First-principles data

| Crystal | Case | Method | Remark | Thermodynamic threshold (T = 0 K) [eV] |
|---|---|---|---|---|
| the gas-phase ion-pair formation e⁻ + Ta(OH)3 → Ta(OH)2⁺ + OH⁻ + e⁻ | - | ωB97M-V//ωB97X-D3(BJ) | not checked against measurements; a ground state's spin is unsure | 10.61 |
| gas-phase DEA channel PtCl(CO) + e⁻ → PtCl⁻ + CO | - | PBE0-D3(BJ)//ωB97X-D3(BJ) | not checked against measurements | 0.67 |
| the gas-phase dissociative ionization e⁻ + AlH(NHMe) → AlH + NHMe⁺ (rearranged) + 2 e⁻ | - | PBE0-D3(BJ)//ωB97X-D3(BJ) | not checked against measurements | 8.88 |
| gas-phase dissociative ionization e⁻ + SeMeCl → SeCl⁺ + CH3 + 2 e⁻ | - | ωB97M-V//ωB97X-D3(BJ) | not checked against measurements | 11.92 |
| gas-phase EI fragmentation SnF2(OH)2 + e⁻ → [SnF(OH)2]⁺ + F + 2e⁻ | - | PBE0-D3(BJ)//ωB97X-D3(BJ) | not checked against measurements | 13.25 |
| gas-phase dissociative ionization e⁻ + WOCl4(PMe3) → WOCl4 + PMe3⁺ + 2 e⁻ | - | ωB97M-V//ωB97X-D3(BJ) | not checked against measurements | 8.85 |
| dipolar dissociation (DD) channel e⁻ + SiClBr2I → I⁻ + [SiClBr2]⁺ + e⁻ (gas phase) | - | ωB97M-V//ωB97X-D3(BJ) | not checked against measurements | 7.66 |
| gas-phase DEA reaction IrCl(NH2) + e⁻ → Ir(NH2) + Cl⁻ | - | PBE0-D3(BJ)//ωB97X-D3(BJ) | not checked against measurements; a ground state's spin is unsure | 0.40 |
| gas-phase ion-pair formation e⁻ + Ti(OMe)4 → Ti(OMe)3⁺ + OCH3⁻ + e⁻ | - | r2SCAN-D4//ωB97X-D3(BJ) | not checked against measurements | 9.06 |
| gas-phase ion-pair formation e⁻ + Pt(MeCp) → Pt⁻ + MeCp⁺ + e⁻ | - | PBE0-D3(BJ)//ωB97X-D3(BJ) | not checked against measurements; a ground state's spin is unsure | 8.63 |
| dipolar dissociation (DD) channel e⁻ + B(O)H → [BO]⁻ + H⁺ + e⁻ (gas phase) | - | PBE0-D3(BJ)//ωB97X-D3(BJ) | not checked against measurements | 15.86 |
| gas-phase dissociative electron attachment e⁻ + tBuNHNH2 → (CH3)3CNNH2⁻ + H | parent molecule: tert-butylhydrazine | r2SCAN-D4//ωB97X-D3(BJ) | not checked against measurements | 3.23 |
| gas-phase DEA channel SiH2(NH2)2 + e⁻ → SiH2(NH2)⁻ + NH2 | - | PBE0-D3(BJ)//ωB97X-D3(BJ) | not checked against measurements | 3.49 |
| dipolar dissociation (DD) channel e⁻ + SiFI3 → I⁻ + [SiFI2]⁺ + e⁻ (gas phase) | - | CCSD(T)//ωB97X-D3(BJ) | not checked against measurements | 7.51 |
| gas-phase reaction e + AlCl3(C2H4) → C2H4⁺ + AlCl3 + 2e | - | PBE0-D3(BJ)//ωB97X-D3(BJ) | not checked against measurements | 10.82 |
| the gas-phase ion-pair formation e⁻ + PO(OH) → P(OH)⁺ + O⁻ + e⁻ | - | PBE0-D3(BJ)//ωB97X-D3(BJ) | not checked against measurements | 14.01 |
| the gas-phase dissociative ionization e⁻ + LaCl3 → LaCl2⁺ + Cl + 2 e⁻ | - | B2GP-PLYP-D3(BJ)//ωB97X-D3(BJ) | not checked against measurements | 11.19 |
| gas-phase ion-pair formation e⁻ + SnMe3(NH2) → SnMe2(NH2)⁺ + CH3⁻ + e⁻ | - | CCSD(T)//ωB97X-D3(BJ) | not checked against measurements | 9.05 |
| the gas-phase ion-pair formation e⁻ + AsCl2(OEt) → AsCl2⁻ + OEt⁺ (rearranged) + e⁻ | - | PBE0-D3(BJ)//ωB97X-D3(BJ) | not checked against measurements; a ground state's spin is unsure | 7.74 |
| gas-phase dissociative ionization e⁻ + MePO3H2 → CH3P(O)OH + OH⁺ + 2 e⁻ | parent molecule: methylphosphonic acid | ωB97M-V//ωB97X-D3(BJ) | not checked against measurements | 18.10 |
| gas-phase dissociative ionization e⁻ + RhCp(C2H4) → Rh(C2H4)⁺ + Cp + 2 e⁻ | - | r2SCAN-D4//ωB97X-D3(BJ) | not checked against measurements | 10.44 |
| gas-phase dissociative electron attachment e⁻ + IrCp(NMe3) → IrCp⁻ + NMe3 | - | r2SCAN-D4//ωB97X-D3(BJ) | not checked against measurements | 0.60 |
| gas-phase dissociative ionization e⁻ + GeMeI2 → GeMeI⁺ + I + 2 e⁻ | - | ωB97M-V//ωB97X-D3(BJ) | not checked against measurements | 9.80 |
| ionizing collision of an electron with a free NbF5 molecule producing NbF4 + F⁺ + 2e | - | PBE0-D3(BJ)//ωB97X-D3(BJ) | not checked against measurements | 22.61 |
| dipolar dissociation (DD) channel e⁻ + CH2FCF2 → H⁻ + [C2HF3]⁺ + e⁻ (gas phase) | parent molecule: 1,1,2-trifluoroethyl radical | ωB97M-V//ωB97X-D3(BJ) | not checked against measurements | 10.86 |
| gas-phase ion-pair formation e⁻ + WEtF5 → WF5⁻ + C2H5⁺ + e⁻ | - | PBE0-D3(BJ)//ωB97X-D3(BJ) | not checked against measurements | 7.83 |
| gas-phase dissociative ionization e⁻ + 4-NCC6H4NH2 → C7H4N⁺ (SMILES N#Cc1cc[c]cc1) + NH2 + 2 e⁻ | parent molecule: 4-aminobenzonitrile | B2GP-PLYP-D3(BJ)//ωB97X-D3(BJ) | this method's mean absolute error is over its lab check's limit | 13.34 |
| the gas-phase dissociative ionization e⁻ + InCl(AsH3) → In(AsH3)⁺ + Cl + 2 e⁻ | - | r2SCAN-D4//ωB97X-D3(BJ) | not checked against measurements | 9.85 |
| gas-phase dissociative ionization e⁻ + Hf(NEtMe) → Hf + NEtMe⁺ (rearranged) + 2 e⁻ | - | ωB97M-V//ωB97X-D3(BJ) | not checked against measurements; an atom's spin-orbit lowering may be too small | 9.02 |
| dipolar dissociation (DD) channel e⁻ + SnFI → I⁻ + [SnF]⁺ + e⁻ (gas phase) | - | ωB97M-V//ωB97X-D3(BJ) | not checked against measurements | 6.99 |
| gas-phase ion-pair formation e⁻ + SeMe(NCO) → SeMe⁺ + NCO⁻ + e⁻ | - | B2GP-PLYP-D3(BJ)//ωB97X-D3(BJ) | not checked against measurements | 7.89 |
| gas-phase dissociative electron attachment e⁻ + SnHMe → SnMe + H⁻ | - | B2GP-PLYP-D3(BJ)//ωB97X-D3(BJ) | not checked against measurements | 1.99 |